Formula & System & Theory & Remark & Core-level Mo 3d5/2 binding energy (from the Fermi level, calibrated to one measured line) [eV] & Core-level Mo 3d5/2 binding-energy shift (relative to the substrate's own line) [eV] \\
\hline
p(2×1)-O/Mo(110) (0.5 ML, threefold hollow) & surface Mo atom (bonded to 2 O and 10 Mo, and to O of the adsorbate; 1.1 Å below the adsorbate-free surface's top heavy atom) beside intact adsorbed RuCpEt(CO)2, adsorbate coverage of 0.89 per nm² & RPBE ΔSCF on r2SCAN+rVV10 geometries & its lab check passed, but had no case like this & 228.30 & 0.41 \\